Calculated properties

Q: What does r²SCAN give for monoclinic NbHfN2 [No. 12] (ordered R-3m structure) (remark: doubtful)?
A: The total-energy difference E − E(ordered Cm) is 0.105 meV atom⁻¹.